DFT results

CdCu2O3 (space group Pmmn) was studied in DFT-HSE06, where its formation energy per atom equals -0.60 eV atom⁻¹.
Ta2HfMoP4 (space group P3m1) was studied in vdW-DF3-opt1, where its formation energy per atom equals -0.95 eV atom⁻¹.
NbCsCl6 (space group R-3) was studied in DFT-HSE06, where its formation energy per atom equals -1.63 eV atom⁻¹.
Within MS-PBEl, Be2Zn2STe3 (space group Pmm2) is found to have a formation energy per atom of -0.48 eV atom⁻¹.
Within DFT (LDA), IrScSi (space group P-62m) (remark: doubtful: it includes the strain energy of another functional's geometry) is found to have a formation energy per atom of -1.16 eV atom⁻¹.
SnIrTe (space group P21/c) was studied in DFT-PBEsol, where its formation energy per atom equals -0.36 eV atom⁻¹.
Within DFT-r2SCAN, Rb2BeO2 (space group Ibam) is found to have a formation energy per atom of -1.87 eV atom⁻¹.
In3AlAs2P2 (space group Cmm2) was studied in PBEsol+D3(BJ), where its formation energy per atom equals -0.20 eV atom⁻¹.